DFT results

Q: What does r2SCAN give for orthorhombic K2MnBi2 (Ibam)?
A: The density is 4.70 g/cm³, the energy above competing phases is 131 meV/atom, the cohesive energy is 2.21 eV/atom and the states at Fermi level is 0.42 per eV per atom.

Task: estimate the r2SCAN result for tetragonal CaRuGe (P4/nmm).
Answer: density 5.74 g/cm³, energy above competing phases -46 meV/atom, cohesive energy 4.69 eV/atom and states at Fermi level 0.33 per eV per atom

Q: What does PBE give for KAs4O6Cl (P6/mmm)?
A: The density is 3.44 g/cm³, the energy above competing phases is -3 meV/atom and the cohesive energy is 4.08 eV/atom.

Task: estimate the r2SCAN result for orthorhombic Na2HgTl3Bi2 (Cmmm).
Answer: density 9.38 g/cm³, energy above competing phases 59 meV/atom, cohesive energy 1.83 eV/atom and states at Fermi level 0.45 per eV per atom

Task: estimate the r2SCAN result for rhombohedral Cu3TeS3Cl (R3m).
Answer: density 4.67 g/cm³, energy above competing phases 23 meV/atom and cohesive energy 3.32 eV/atom

Task: estimate the PBE result for tetragonal Zr2Ir2Sn (P4/mbm).
Answer: density 11.81 g/cm³, energy above competing phases 45 meV/atom, cohesive energy 6.80 eV/atom and states at Fermi level 0.23 per eV per atom

Task: estimate the r2SCAN result for PaNiGa (P-62m).
Answer: density 11.50 g/cm³, energy above competing phases -35 meV/atom, cohesive energy 5.15 eV/atom and states at Fermi level 0.82 per eV per atom

Q: What does r2SCAN give for tetragonal LiMnPdF6 (P4_2nm)?
A: The density is 4.32 g/cm³, the energy above competing phases is 41 meV/atom and the cohesive energy is 4.00 eV/atom.

Task: estimate the r2SCAN result for NiRh2S4 (Fd-3m).
Answer: density 5.78 g/cm³, cohesive energy 4.50 eV/atom and states at Fermi level 0.546 per eV per atom

Task: estimate the r²SCAN+rVV10 result for CsPt2Se3 (R-3m).
Answer: density 7.54 g/cm³, energy above competing phases -33 meV/atom and cohesive energy 4.28 eV/atom

Q: What does PBE give for double perovskite Sr2TmNbO6?
A: The density is 6.28 g/cm³ and the energy above competing phases is -21 meV/atom.

Task: estimate the r2SCAN result for tetragonal BaPt3Al4 (P4/mmm).
Answer: density 8.70 g/cm³, energy above competing phases 40 meV/atom, cohesive energy 5.16 eV/atom and states at Fermi level 0.41 per eV per atom

Q: What does r2SCAN give for CaEr6Ir2Po2 (Imm2)?
A: The density is 10.18 g/cm³, the energy above competing phases is 74 meV/atom and the states at Fermi level is 0.63 per eV per atom.

Q: What does r²SCAN+rVV10 give for CsTeSe3 (P21/c)?
A: The density is 4.92 g/cm³, the energy above competing phases is -19 meV/atom and the cohesive energy is 2.85 eV/atom.

Task: estimate the r²SCAN+rVV10 result for monoclinic WSeBr3 (C2/m).
Answer: density 6.22 g/cm³, energy above competing phases -11 meV/atom and cohesive energy 3.68 eV/atom

Task: estimate the r2SCAN result for monoclinic ordered Ba2.5Ca0.5SiO5 (C2).
Answer: density 5.26 g/cm³, energy above competing phases 74 meV/atom and cohesive energy 5.91 eV/atom

Task: estimate the r²SCAN+U result for orthorhombic ZnFeRhO4 (Imma).
Answer: density 6.29 g/cm³ and energy above competing phases -3 meV/atom

Q: What does r²SCAN+rVV10 give for Ta2As (P63/mmc)?
A: The density is 13.80 g/cm³, the cohesive energy is 6.76 eV/atom and the states at Fermi level is 1.00 per eV per atom.

Task: estimate the r2SCAN result for Li3ZnH5 (I4/mcm).
Answer: density 1.86 g/cm³ and cohesive energy 2.22 eV/atom

Q: What does r2SCAN give for ThRu (Pnma)?
A: The density is 12.36 g/cm³, the energy above competing phases is 43 meV/atom, the cohesive energy is 6.62 eV/atom and the states at Fermi level is 0.49 per eV per atom.

Q: What does r2SCAN give for tetragonal CoZnAl2 (P4/mmm)?
A: The density is 5.54 g/cm³, the energy above competing phases is 106 meV/atom, the cohesive energy is 3.57 eV/atom and the states at Fermi level is 0.34 per eV per atom.

Q: What does r2SCAN give for orthorhombic Fe3Te (Pmmn)?
A: The density is 6.96 g/cm³, the energy above competing phases is 69 meV/atom, the cohesive energy is 4.06 eV/atom and the states at Fermi level is 0.49 per eV per atom.

Q: What does r2SCAN give for orthorhombic CuMg2AlSe4 (Pmn2_1)?
A: The density is 3.95 g/cm³, the energy above competing phases is 16 meV/atom and the cohesive energy is 3.72 eV/atom.

Q: What does vdW-DF3-opt2 give for monoclinic NbOBr2Cl (C2)?
A: The density is 3.69 g/cm³ and the energy above competing phases is 96 meV/atom.